DFT results

1. SeO2 (selenium dioxide) in P212121, (001) surface, O-terminated, with Se beneath: r2SCAN+rVV10 displacement of surface oxygen atoms away from the middle of the slab -0.05 Å
2. La6Pd13Zn4 in Im-3m, neutral Pd vacancy, site 2a at 0 0 0, Pd-rich: r2SCAN meta-GGA formation energy 1.73 eV
3. AgGaS5Zn3 in P1, antisite gallium on the zinc sublattice (Ga_Zn), 1a site at (0.5, 0.34, 1.0): HSE06 hybrid DFT (remark: further charges may be stable) (+/0) defect level above the top of the valence band 2.82 eV, (+/0) defect level below the bottom of the conduction band 0.04 eV
4. FeH8Mg2Na2 in Pbam, (110) surface, H-terminated, with 2 Na beneath: r2SCAN meta-GGA displacement of surface hydrogen atoms away from the middle of the slab -0.04 Å